Computed values

Calculations on decomposition of surface-bound cyclo[C(C(CH)(CH3))CHCHC(CH3)(O)CHCH] to adsorbed cyclo[C(C(CH)(CH3))CCHC(CH3)(O)CHCH] and adsorbed H over Ru(10-11) with harmonic transition-state theory on r2SCAN+rVV10//rev-vdW-DF2 (remark: the same calculation in rev-vdW-DF2 missed its lab check on barriers) yield a log10 k_fwd (s⁻¹) at 200 °C of 10.0, a log10 k_fwd (s⁻¹) at 300 °C of 10.5, a log10 k_fwd (s⁻¹) at 400 °C of 10.9 and a lg(k_rev/s⁻¹) at 300 °C, site-normalised, unit coverages of 5.9.